amorphous HfO2 with 6.7 OH per nm², reaction [C4H9S]* + ZnEt2 → Et* + [C4H9S]ZnEt (ZnEt2 = diethylzinc) at a full inhibitor layer of butanethiol (bound by BuSH + OH* → C4H9S* + H2O; 3.3 per nm²), less one molecule per cell,, 1.19 nm² cell, gas at 10 Pa by transition-state theory on ωB97M-V//r2SCAN+rVV10 (remark: not checked against measurements; one patch of a glass that a learned potential made; with estimated vibrations) => log10 of the rate constant from the adsorbed state in s⁻¹ at 250 °C 3.0
Si₀.₅Ge₀.₅(100)-2×1 surface with one hydrogen atom bonded to each end of every dimer, reaction Ge-H* + PH2(tBu) → Ge-PH2* + isobutane (PH2(tBu) = (tert-butyl)phosphine), 1.22 nm² cell, gas at 10 Pa by transition-state theory on optB88-vdW//r2SCAN+rVV10 (remark: r2SCAN+rVV10 missed its lab check on sticking probabilities; a lower path may exist; a structure isn't fully relaxed; one random arrangement of the alloy; with estimated vibrations) => log10 of the rate constant from the adsorbed state in s⁻¹ at 250 °C -13.3
amorphous TiO₂ surface with 4.1 OH per nm², after ligand-exchange chemisorption O-H* + Ru(dmpd)2 → O-Ru(dmpd)* + Hdmpd, reaction Ru(dmpd)* + H2 → RuH* + Hdmpd, 1.46 nm² cell, gas at 10 Pa by transition-state theory on optB88-vdW//r2SCAN+rVV10 (remark: not checked against measurements; one patch of a glass that a learned potential made; the precursor's own reaction is doubtful; with estimated vibrations) => log10 of the rate constant from the adsorbed state in s⁻¹ at 250 °C 10.1
bare Cu(111), reaction Hf(NMe2)4 → Hf(NMe2)3* + NMe2* (Hf(NMe2)4 = tetrakis(dimethylamido)hafnium) at a full inhibitor layer of butyltrihydroxysilane (bound by Si(nBu)(OH)3 → SiC4H11O3* + ½ H2; 5.4 per nm²), 1.48 nm² cell, gas at 10 Pa by transition-state theory on rev-vdW-DF2//r2SCAN+rVV10 (remark: not checked against measurements; a surface atom is drawn up, over an unknown barrier; from a constrained structure, not a true saddle; its electronic state is in doubt; the reference layer relaxed to a lower form; with estimated vibrations) => log10 of the rate constant from the adsorbed state in s⁻¹ at 250 °C -25.7
bare W(110), reaction AlEt3 → C6H14Al* + H* (by C-H scission; AlEt3 = triethylaluminium) at a full inhibitor layer of aniline (bound by aniline → C6H6N* + ½ H2; 2.7 per nm²), 1.48 nm² cell, gas at 10 Pa by transition-state theory on rev-vdW-DF2//r2SCAN+rVV10 (remark: not checked against measurements; an unconfirmed saddle; the inhibitors move aside, over an unknown barrier; with estimated vibrations) => log10 of the rate constant from the adsorbed state in s⁻¹ at 250 °C -1.9
α-cristobalite SiO2(101) with 4.9 NH2 per nm², reaction N-H* + Hf(MeCp)2Me(OMe) → N-Hf(MeCp)2(OMe)* + CH4 (Hf(MeCp)2Me(OMe) = methoxo(methyl)bis(methylcyclopentadienyl)hafnium), 1.63 nm² cell, gas at 10 Pa by transition-state theory on ωB97M-V//r2SCAN+rVV10 (remark: r2SCAN+rVV10 missed its lab check on sticking probabilities; the slab has a lower form; the surface is metastable, as it has a lower form; with estimated vibrations) => log10 of the rate constant from the adsorbed state in s⁻¹ at 250 °C -3.2
amorphous Al₂O₃ with 7.2 OH per 100 Å² of surface, reaction MoF6 → MoF5* + F* at a full inhibitor layer of (dimethylamino)trimethylsilane (bound by SiMe3(NMe2) + H* → SiC3H9* + C2H7N; 2.7 per nm²), 1.11 nm² cell, gas at 10 Pa by transition-state theory on rev-vdW-DF2//r2SCAN+rVV10 (remark: not checked against measurements; one patch of a glass that a learned potential made; the slab has a lower form; with estimated vibrations) => log10 of the rate constant from the adsorbed state in s⁻¹ at 400 °C -7.6
amorphous InGaZnO4 with 6.9 OH per nm², reaction Hf(OtBu)4 → Hf(OtBu)3* + OtBu* (with one of the surface's OH pulled off it and onto the Hf in the product's settled form; Hf(OtBu)4 = tetrakis(tert-butoxo)hafnium), 2.33 nm² cell, gas at 10 Pa by transition-state theory on ωB97M-V//r2SCAN+rVV10 (remark: r2SCAN+rVV10 missed its lab check on sticking probabilities; a lower path may exist; includes a rearrangement of the surface; one patch of a glass that a learned potential made; the adsorbed molecule has a nearly broken bond; the slab has a lower form; with estimated vibrations) => log10 of the rate constant from the adsorbed state in s⁻¹ at 250 °C -4.1
(0001) surface of wurtzite CoO bearing 5.7 bridging OH groups per square nanometre, representing cobalt native oxide, reaction O-H* + Hf(NMe2)4 → O-Hf(NMe2)3* + HNMe2 (Hf(NMe2)4 = tetrakis(dimethylamido)hafnium) at a full inhibitor layer of bis(dimethylamino)dimethylsilane (bound by SiMe2(NMe2)2 + H* → SiC4H12N* + C2H7N; 2.8 per nm²), 1.40 nm² cell, gas at 10 Pa by transition-state theory on rev-vdW-DF2//r2SCAN+rVV10 (remark: not checked against measurements; from a constrained structure, not a true saddle; this method nearly closes the oxide's gap; with estimated vibrations) => log10 of the rate constant from the adsorbed state in s⁻¹ at 250 °C -46.1
clean Ru(0001), reaction [C6H15O3Si]* + HfCp2Me2 → Me* + [C6H15O3Si]Hf(C5H5)2Me* (HfCp2Me2 = bis(cyclopentadienyl)dimethylhafnium) at a full inhibitor layer of trimethoxy(propyl)silane (bound by Si(nPr)(OMe)3 → SiC6H15O3* + ½ H2; 1.9 per nm²), 1.57 nm² cell, gas at 10 Pa by transition-state theory on optB88-vdW//r2SCAN+rVV10 (remark: not checked against measurements; an unconfirmed saddle; with estimated vibrations) => log10 of the rate constant from the adsorbed state in s⁻¹ at 250 °C -0.8
a-Si₃N₄ with 4.3 F/nm² and 4.3 NH/nm², reaction F* + Hf(MeCp)2Me(OMe) → OMe* + Hf(MeCp)2MeF (Hf(MeCp)2Me(OMe) = methoxo(methyl)bis(methylcyclopentadienyl)hafnium), 1.16 nm² cell, gas at 10 Pa by transition-state theory on ωB97M-V//r2SCAN+rVV10 (remark: r2SCAN+rVV10 missed its lab check on sticking probabilities; a higher saddle may lie on the way; its edge-sharing tetrahedra may be unusually reactive; one patch of a glass that a learned potential made; the slab has a lower form) => log10 of the rate constant from the adsorbed state in s⁻¹ at 250 °C 0.5
bare WC(0001), ending in W, reaction [C6H6N]* + Ru(tmm)(CO)3 → [C6H6N]Ru(tmm)(CO)2* + CO (Ru(tmm)(CO)3 = tricarbonyl(trimethylenemethane)ruthenium) at a full inhibitor layer of aniline (bound by aniline → C6H6N* + ½ H2; 3.4 per nm²), less one molecule per cell,, 0.88 nm² cell, gas at 10 Pa by transition-state theory on rev-vdW-DF2//r2SCAN+rVV10 (remark: not checked against measurements; from a constrained structure, not a true saddle; the layer has a lower form; with estimated vibrations) => log10 of the rate constant from the adsorbed state in s⁻¹ at 250 °C -10.7
amorphous MoO3 with 4.1 OH per nm² (a model of molybdenum's native oxide), carrying the product of Ru(dmbd)(CO)3 → Ru(dmbd)(CO)2* + CO, reaction Ru(dmbd)(CO)2* + H2 → Ru(dmbd)(CO)(H2)* + CO, 1.46 nm² cell, gas at 10 Pa by transition-state theory on HSE06-D3(BJ)//r2SCAN+rVV10 (remark: not checked against measurements; from a constrained structure, not a true saddle; its electronic state is in doubt; one patch of a glass that a learned potential made; the precursor's own reaction is doubtful; with estimated vibrations) => log10 of the rate constant from the adsorbed state in s⁻¹ at 250 °C 2.3
hydroxylated hexagonal La₂O₃(0001) slab with a surface OH concentration of 10.0 nm⁻², reaction MoCl5 → MoCl4* + Cl* at a full inhibitor layer of butanethiol (bound by BuSH + OH* → C4H9S* + H2O; 5.8 per nm²), 1.20 nm² cell, gas at 10 Pa by transition-state theory on optB88-vdW//r2SCAN+rVV10 (remark: not checked against measurements; a structure isn't fully relaxed; a surface atom is drawn up, over an unknown barrier; from a constrained structure, not a true saddle; the slab has a lower form; the surface has many forms, and lower ones may exist; with estimated vibrations) => log10 of the rate constant from the adsorbed state in s⁻¹ at 400 °C -17.5
OH-passivated 4H-SiC(0001) (one Si–OH bond per topmost Si), reaction O-H* + HfCp(NMe2)3 → O-Hf(NMe2)3* + CpH (HfCp(NMe2)3 = (cyclopentadienyl)tris(dimethylamido)hafnium), 0.98 nm² cell, gas at 10 Pa by transition-state theory on ωB97M-V//r2SCAN+rVV10 (remark: r2SCAN+rVV10 missed its lab check on sticking probabilities; on the hexagonally stacked one of this polytype's two terraces; the saddle may be that of another motion; with estimated vibrations) => log10 of the rate constant from the adsorbed state in s⁻¹ at 250 °C -8.8
pristine (100) surface of TiN, reaction Mo(CO)6 → Mo(CO)5* + CO* at a full inhibitor layer of butylamine (bound by BuNH2 → C4H10N* + ½ H2; 5.6 per nm²), 1.78 nm² cell, gas at 10 Pa by transition-state theory on optB88-vdW//r2SCAN+rVV10 (remark: not checked against measurements; from a constrained structure, not a true saddle; its electronic state is in doubt; with estimated vibrations) => log10 of the rate constant from the adsorbed state in s⁻¹ at 250 °C -29.0
hydroxylated m-ZrO₂(1̄11), bridging OH coverage 4.5 nm⁻², reaction O-[C3H9Si]* + MoO2Cl2 → O-MoO2Cl* + [C3H9Si]Cl at a full inhibitor layer of (dimethylamino)trimethylsilane (bound by SiMe3(NMe2) + H* → SiC3H9* + C2H7N; 3.0 per nm²), 1.33 nm² cell, gas at 10 Pa by transition-state theory on HSE06-D3(BJ)//r2SCAN+rVV10 (remark: not checked against measurements; from a constrained structure, not a true saddle; the top may be a constrained point on the way into the layer; with estimated vibrations) => log10 of the rate constant from the adsorbed state in s⁻¹ at 400 °C 4.3, log10 of the reactive sticking probability at 400 °C -10.1
Si(100)-(2×1):NH₂,H (one pair per dimer, NH₂ confined to one side of the dimer row), reaction Si-H* + Hf(MeCp)2Me(OMe) → Si-Hf(MeCp)2(OMe)* + CH4 (Hf(MeCp)2Me(OMe) = methoxo(methyl)bis(methylcyclopentadienyl)hafnium), 1.18 nm² cell, gas at 10 Pa by transition-state theory on HSE06-D3(BJ)//r2SCAN+rVV10 (remark: r2SCAN+rVV10 missed its lab check on sticking probabilities; crowded by its periodic images; with estimated vibrations) => log10 of the rate constant from the adsorbed state in s⁻¹ at 250 °C -1.6
bare Rh(111), reaction [C5H14NSi]* + Hf(NMe2)4 → NMe2* + [C5H14NSi]Hf(NMe2)3* (Hf(NMe2)4 = tetrakis(dimethylamido)hafnium) at a full inhibitor layer of (dimethylamino)trimethylsilane (bound by SiMe3(NMe2) → SiC5H14N* + ½ H2; 2.0 per nm²), 0.99 nm² cell, gas at 10 Pa by transition-state theory on optB88-vdW//r2SCAN+rVV10 (remark: not checked against measurements; from a constrained structure, not a true saddle; its electronic state is in doubt; r2SCAN+rVV10's magnetism here may be an artefact; with estimated vibrations) => log10 of the rate constant from the adsorbed state in s⁻¹ at 250 °C -29.5
clean Co(0001), reaction [C4H9O3P]H* + MoO2Cl2 → [C4H9O3P]MoOCl2(OH)* at a full inhibitor layer of butylphosphonic acid (bound by BuPO3H2 → PC4H10O3* + ½ H2; 5.4 per nm²), 1.47 nm² cell, gas at 10 Pa by transition-state theory on rev-vdW-DF2//r2SCAN+rVV10 (remark: not checked against measurements; a higher saddle may lie on the way; an unconfirmed saddle; with estimated vibrations) => log10 of the rate constant from the adsorbed state in s⁻¹ at 400 °C -6.7